Calculated properties

| Crystal | Space group | System | Theory | Result |
|---|---|---|---|---|
| cristobalite-type BAsO₄ | - | (100) surface plane | r2SCAN | surface energy γ 0.7 J/m² |
| MnPd₄ | #87 | (121) surface plane | r2SCAN | ΔE_CO* (r2SCAN) -2.076 eV |